DFT results

We ran DFT-PBEsol on Sr₅Ge₂Si (I4/mcm) and found that its density of states N(E) averaged over approximately EF ± 0.4 eV is 0.514 states/eV per atom.

When Ta₃MoVSe₁₀ (R3m) is calculated with DFT (r2SCAN), the density of states N(E) averaged over approximately EF ± 0.4 eV is 0.309 states/eV per atom, the spin polarisation in the vicinity of the Fermi level is -10.68 % and the largest single-site spin moment (m_max) is 1.173 μ_B.

We ran DFT-PBEsol on MgRuNiGa (Pmmm) and found that its density of states N(E) averaged over approximately EF ± 0.4 eV is 0.628 states/eV per atom.

When the neutral silicon vacancy (site 3 of 6) in ordered Sn₀.₅Si₃Ge₁.₅C₂ (Cm) (42-atom cell) is calculated with hybrid DFT (HSE06), the density of states N(E) averaged over approximately EF ± 0.4 eV is 0.110 states/eV per atom.

We ran DFT-PBEsol on a zinc dopant on a palladium site (next to 4 Ag and 8 Pd) in Pd₃Ag (Cmmm) (1 in 27) and found that its density of states N(E) averaged over approximately EF ± 0.4 eV is 1.002 states/eV per atom.

When a cobalt dopant on a hafnium site in dihafnium silicide (Hf₂Si) (I4/mcm) (1 in 16) is calculated with DFT (r2SCAN), the density of states N(E) averaged over approximately EF ± 0.4 eV is 0.505 states/eV per atom, the spin polarisation in the vicinity of the Fermi level is 3.91 %, the net spin magnetic moment per cell is 2.484 μ_B and the largest single-site spin moment (m_max) is 1.819 μ_B.

We ran optB88-vdW on Pt₂CuAl (P4/mmm) and found that its density of states N(E) averaged over approximately EF ± 0.4 eV is 0.220 states/eV per atom.

We ran DFT-PBEsol on a gold dopant on a palladium site (site 2 of 2) in CaPd₆In₆ (Immm) (8.33% Au) and found that its density of states N(E) averaged over approximately EF ± 0.4 eV is 0.463 states/eV per atom.

When the neutral lanthanum vacancy in LaAu₆ (C2/c) (28-atom cell) is calculated with BEEF-vdW, the density of states N(E) averaged over approximately EF ± 0.4 eV is 0.364 states/eV per atom.

When MgLa₂Ni₄Sb₃ (P4̄m2) is calculated with hybrid DFT (HSE06), the density of states N(E) averaged over approximately EF ± 0.4 eV is 0.395 states/eV per atom.

When a hafnium dopant on a titanium site (3-fold site) in Ti₄AlC₃ (P6₃/mmc) (12.5% Hf) is calculated with hybrid DFT (HSE06), the density of states N(E) averaged over approximately EF ± 0.4 eV is 0.199 states/eV per atom.

We ran DFT (r2SCAN) on the neutral barium vacancy in Ba₄ScNb₃O₁₂ (Im3̄m) (40-atom cell) and found that its density of states N(E) averaged over approximately EF ± 0.4 eV is 0.214 states/eV per atom.

When Al substituting for Pt (site 1 of 2) in TiPt4Se10 (P-3m1) (1 in 12) is calculated with GFN1-xTB (tight binding), the density of states N(E) averaged over approximately EF ± 0.4 eV is 0.597 states/eV per atom.

We ran WC on Sc4ZnC2Bi (P-6m2) and found that its density of states N(E) averaged over approximately EF ± 0.4 eV is 0.599 states/eV per atom.

When the neutral strontium vacancy in SrAg₆As₂ (P4/mmm) (36-atom cell) is calculated with optB88-vdW, the density of states N(E) averaged over approximately EF ± 0.4 eV is 0.335 states/eV per atom.

We ran HSE12s on the neutral aluminum vacancy (next to 8 Al, 2 Sc and 2 Ti) in ScTiAl₆ (P4/mmm) (32-atom cell) and found that its density of states N(E) averaged over approximately EF ± 0.4 eV is 0.300 states/eV per atom.

When Mn substituting for V in corundum-type V2O3 (R-3c) (1 in 16) is calculated with DFT (r2SCAN), the density of states N(E) averaged over approximately EF ± 0.4 eV is 0.450 states/eV per atom, the spin polarisation in the vicinity of the Fermi level is 99.29 %, the net spin magnetic moment per cell is 34 μ_B and the largest single-site spin moment (m_max) is 4.040 μ_B.

When the neutral nitrogen vacancy in Ti₃TaN (Pm3̄m) (40-atom cell) is calculated with DFT-PBEsol, the density of states N(E) averaged over approximately EF ± 0.4 eV is 0.742 states/eV per atom.

We ran DFT-PBEsol on BaMgZnGa₂ (I4̄m2) and found that its density of states N(E) averaged over approximately EF ± 0.4 eV is 0.490 states/eV per atom, its polycrystalline shear modulus in the Voigt-Reuss-Hill approximation is 31.74 GPa, its VRH Young's modulus is 77.83 GPa, its C11 is 90.41 GPa, its C12 is 19.15 GPa and its C13 is 32.31 GPa.

When Pd substituting for Co (site 1 of 2) in Fe5Co3B8 (Cm) (1 in 6) is calculated with DFT (r2SCAN) (remark: doubtful), the density of states N(E) averaged over approximately EF ± 0.4 eV is 0.536 states/eV per atom, the spin polarisation in the vicinity of the Fermi level is -28.56 %, the net spin magnetic moment per cell is 16.43 μ_B and the largest single-site spin moment (m_max) is 2.230 μ_B.

When a chlorine dopant on a sulfur site (4-fold site) in Sc₃S₄ (P1̄) (1 in 16) is calculated with r2SCAN+D3(BJ)-ATM, the density of states N(E) averaged over approximately EF ± 0.4 eV is 0.337 states/eV per atom.

When the neutral platinum vacancy (next to 1 Ge, 4 Pt and 5 Si) in Pt₇PdGe₃Si₅ (Pm) (32-atom cell) is calculated with hybrid DFT (HSE06), the density of states N(E) averaged over approximately EF ± 0.4 eV is 0.212 states/eV per atom.

When the neutral zinc vacancy in TiNi₆Zn (P4/mmm) (32-atom cell) is calculated with DFT-PBEsol, the density of states N(E) averaged over approximately EF ± 0.4 eV is 1.001 states/eV per atom, the spin polarisation in the vicinity of the Fermi level is -27.50 %, the net spin magnetic moment per cell is 5.669 μ_B and the largest single-site spin moment (m_max) is 0.325 μ_B.

When ordered Pb₄Se₂.₅S₀.₅ (C2/m) is calculated with HISS, the density of states N(E) averaged over approximately EF ± 0.4 eV is 0.289 states/eV per atom.

When the neutral lanthanum vacancy (site 2 of 2) in La₃Pt₄Ge₂ (C2/m) (27-atom cell) is calculated with BLYP, the density of states N(E) averaged over approximately EF ± 0.4 eV is 0.677 states/eV per atom.

We ran DFT (r2SCAN) on NbW₂Mo (Immm) and found that its density of states N(E) averaged over approximately EF ± 0.4 eV is 0.433 states/eV per atom, its polycrystalline shear modulus in the Voigt-Reuss-Hill approximation is 121.6 GPa, its VRH Young's modulus is 317.3 GPa, its isotropic Poisson ratio (VRH) is 0.305, its speed of sound (longitudinal, polycrystalline) is 5.522 km s⁻¹ and its transverse acoustic velocity vT in polycrystalline form is 2.926 km s⁻¹.

We ran DFT (r2SCAN) on Ti substituting for Hf in HfTa2AlC2 (P63/mmc) (12.5% Ti) and found that its density of states N(E) averaged over approximately EF ± 0.4 eV is 0.268 states/eV per atom.

When a zinc dopant on a magnesium site (next to 2 Ag, 8 Mg and 2 Y) in Mg₄YAg (Pmma) (1 in 16) is calculated with DFT (r2SCAN), the density of states N(E) averaged over approximately EF ± 0.4 eV is 0.447 states/eV per atom.

When neutral boron at an interstitial site in PdCu₄ (C2/m) (30-atom cell) is calculated with DFT (r2SCAN), the density of states N(E) averaged over approximately EF ± 0.4 eV is 0.309 states/eV per atom.

We ran hybrid DFT (HSE06) on a neutral Se vacancy (5-fold site) in Hf3BSe3 (P21/m) (28-atom cell) and found that its density of states N(E) averaged over approximately EF ± 0.4 eV is 0.246 states/eV per atom.

When Ti₄Ta₄C₇N (I4̄2m) (middle pair) is calculated with DFT-PBEsol, the density of states N(E) averaged over approximately EF ± 0.4 eV is 0.304 states/eV per atom.

When a neutral Pd-on-Au antisite in Pd4Au (Immm) (35-atom cell) is calculated with hybrid DFT (HSE06), the density of states N(E) averaged over approximately EF ± 0.4 eV is 1.142 states/eV per atom.